Simulation summary

saddle point for the gas-phase TiI4 + GeH4 → TiHI3 + GeH3I ligand-exchange reaction, on the singlet surface | ωB97X-D3(BJ) | interatomic distance R(Ge-I) of the incipient bond: 2.78 Å | Mayer bond order of the forming Ge-I bond: 0.56